Computed values

Task: estimate the r²SCAN on r²SCAN+rVV10 geometries result for Gd in place of Hf at the 180° domain wall on (010) in polar orthorhombic (Pca21) Hf0.5Zr0.5O2 (with the tetragonal pattern kept and the polar layers in register, cations ordered in planes that alternate along c, charge -1, defect at (0, 0, 0) of the non-polar parent's cell, one defect per 53 Å² of wall, wall moving with oxygen staying in its cation tetrahedron) (remark: not checked against measurements; uncorrected for its images' field, which can attract the wall).
Answer: largest overall uphill energy for the domain wall to get past the defect, easier of the two directions 0.322 eV and overall DW propagation barrier across the defect site (harder direction) 0.415 eV

Q: What does GGA-PBEsol give for interstitial N at the coincidence interface of Si-terminated CoSi2(111) with N-terminated wurtzite AlN(000-1) (A = 1.10 nm² per solute, coincidence lattice of 9:13 surface meshes, azimuthal rotation 13.9°, AlN strained by 0.7% and 0.7%) (remark: the same calculation in r2SCAN missed its lab check; an idealized interface, with no sites tried inside the AlN; the conductor would break within itself first)?
A: The solute-induced change in the work of separation per solute atom in the Rice-Wang model, solute on the CoSi2 side after fracture (negative = embrittling) is 0.65 eV.

Task: estimate the r²SCAN ΔSCF on r²SCAN+rVV10 geometries result for a surface Ni atom (bonded to 6 Al and 4 Ni, and to Br of the adsorbate; 0.2 Å below the adsorbate-free surface's top heavy atom; one of 2 alike) beside adsorbed atomic Br on clean NiAl(110) surface (adsorbate coverage of 1.08 per nm²) (remark: its lab check passed, but had no case like this).
Answer: Ni 2p3/2 binding energy (referenced to the Fermi level, calibrated to one measured line) 852.49 eV, Ni 2p3/2 chemical shift referenced to the substrate's own Ni 2p3/2 line -0.39 eV, Ni 2p3/2 XPS shift due to initial-state effects, measured from the substrate's own peak -0.33 eV and final-state component of the Ni 2p3/2 CLS (referenced to the substrate line) -0.06 eV

Task: estimate the B2GP-PLYP-D3(BJ)//ωB97X-D3(BJ) result for the gas-phase dissociative electron attachment e⁻ + YH(vinyl)2 → YH(vinyl)⁻ + C2H3 (remark: not checked against measurements).
Answer: thermochemical onset at 0 K 2.80 eV